First-principles data

Task: estimate the PET-OMat-S (machine-learned potential) result for orthorhombic Fe$_2$Co$_2$PtNi$_7$ (Pmm2) ((001) plane strained biaxially by +4.5%).
Answer: energy relative to the unstrained cell 26.58 meV/atom and mean in-plane stress, positive in tension 7.425 GPa